DFT results

| crystal | case | method | N↑ − N↓ summed over all C atoms [electrons] | N↑ − N↓ summed over all Si atoms [electrons] | N↑ − N↓ summed over all Ta atoms [electrons] |
|---|---|---|---|---|---|
| 4H-SiC | Ta at an interstitial site, 4H polytype, charge 0, spin 1/2, about C3v symmetry | DD-PBE0 on HSE06 geometries | 0.31 | 0.33 | 0.36 |